First-principles data

Task: estimate the DFT (r2SCAN) result for Ba9Y2Si6O24 [R-3].
Answer: electron effective mass 0.57 m_e

Q: What does r²SCAN+U give for trigonal CoGeRuO6 [P-31c, no. 163]?
A: The ρλ along the worst axis is 38.7 ×10⁻¹⁶ Ω m² and the current spin polarisation P is -100 %.